First-principles data

## PtPdSi (platinum palladium silicide) (Pnma, #62), neutral vacant Pd site, 24-site supercell
HSE06 hybrid DFT results
density of states N(E) averaged over approximately EF ± 0.4 eV: 0.163 states/eV per atom

## Fe-Co-Ga compound Fe3Co3Ga2 (Pmmm, #47), Pt-for-Fe substitution (next to 4 Fe and 4 Ga), doped with 16.7% platinum
rev-vdW-DF2 results
density of states N(E) averaged over approximately EF ± 0.4 eV: 0.708 states/eV per atom
spin polarization near the Fermi level: -27.06 %
net μ_spin per cell: 19.75 μ_B
highest spin magnetic moment among all atomic sites: 2.738 μ_B

## ZnMoO4 (zinc molybdenum oxide) (C2/c, #15)
rVV10 results
E_f: -1.94 eV atom⁻¹
measured: ZnMoO4 (P-1): formation enthalpy -1139.7 kJ/mol, or -1.9687 eV/atom

## Ba3Au2Zn2P4 (barium gold zinc phosphide) (P-3m1, #164)
r2SCAN+SOC results
density of states N(E) averaged over approximately EF ± 0.4 eV: 0.138 states/eV per atom